DFT results

1. Nb6Ta3Ti (space group P21/m): r2SCAN (remark: the magnetic order is undecided) maximum atomic magnetic moment μ_max 0.42 Bohr magnetons, magnetization 0.00 T, absolute spin polarisation at the Fermi level 0.00 %, magnetic energy difference ΔE = E_other − E_FM (lowest-energy other order) -3 meV per magnetic atom
2. AsSbSe3 (space group Pnma): HSE06+D3 computed energy gap 0.93 eV
3. Bi3SbTe6 (space group R3m): r²SCAN+rVV10 cell volume per atom 34.5 Å³ per atom
4. Ca2LaGeN (space group P4/mmm): HSE06 bulk modulus K at the HSE06 level 70 GPa, shear modulus (HSE06) 57 GPa, Young's modulus calculated with HSE06 134 GPa
5. CuHg2BS4 (space group I-42m): r²SCAN+rVV10 incompressibility 82 GPa
6. Hf5Zr3N2 (space group Ibam), (031) surface: r2SCAN E_vac − E_F 3.40 eV
7. Bi2FeAlO6 (space group Pc): r2SCAN maximum atomic magnetic moment μ_max 3.64 Bohr magnetons, magnetization 0.00 T, magnetic energy difference ΔE = E_other − E_FM (lowest-energy other order) -247 meV per magnetic atom
8. AlNiTa (space group Amm2): r2SCAN cell volume per atom 13.9 Å³ per atom
9. CdMg3S4 (space group P-43m), neutral Va_S: r2SCAN vacancy-induced Δμ_tot 0.00 Bohr magnetons
10. Cu8InSn3S12 (space group P1): B3LYP net spin moment 0.00 μB per atom
11. CGa4N3Zr8(10-10) (space group P-3m1): r2SCAN E_vac − E_F 3.57 eV
12. D022 hafnium trialuminide(112) (space group I4/mmm): r2SCAN (remark: on (112), next to Al and Hf) r2SCAN energy of H2 fragments coadsorbed on neighboring sites -1.17 eV
13. MgN5O2P3Sr (space group P21/c): HSE06 computed energy gap 5.62 eV
14. Al2GeMn2 (space group C2/m): r2SCAN lowest energy change on exchanging the positions of two dissimilar atoms -0.04 eV
15. La4PbSb2 (space group I-42d): r²SCAN+rVV10 modulus of rigidity (G) 28 GPa, elastic modulus (E) 70 GPa
16. CrCu7O48Y24 (space group P-1): r²SCAN+U cell volume per atom 12.9 Å³ per atom
17. N2O5S3 (space group P21/c): r²SCAN+rVV10 self-trapped hole level depth 0.73 eV, E_ST(h⁺) 0.281 eV
18. BiSb2Te4 (space group R-3m): r²SCAN+rVV10 net spin moment 0.00 μB per atom
19. OPbZr3 (space group Cmcm), O_i: r2SCAN binding energy of an extra oxygen atom to the host lattice 4.53 eV, effective volume of one added oxygen atom 6.2 Å³, change in total magnetic moment of the cell on adding one O atom 0.00 Bohr magnetons
20. platinous sulfide (PtS) (space group P42/m), Li_i: a hydrogen-like model (on r²SCAN's band mass) (remark: a hydrogen-like estimate) depth of the donor charge transition level from the CBM 0.04 eV, deepest defect level measured from the nearest band edge 0.04 eV
21. L12 Pt3In (space group Pm-3m), (111) surface: RPBE (remark: on (111), nearest to Pt) RPBE activation energy for H2 dissociation from the gas phase 0.17 eV, RPBE transition-state energy for H2 dissociation 0.17 eV
22. Fe3Ge2Zr (space group P6/mmm): r2SCAN surface energy of the most stable facet and termination 1.29 J m⁻², Φ (lowest-energy face, lowest-energy termination) 4.62 eV
23. caesium dicyanamide (CsC2N3) (space group P63/m): r2SCAN net spin moment 0.00 μB per atom
24. LaBiO2I2 (space group Pmma): optB86b-vdW ρ_calc 6.89 g/cc, decomposition energy (negative if stable) 6 meV per atom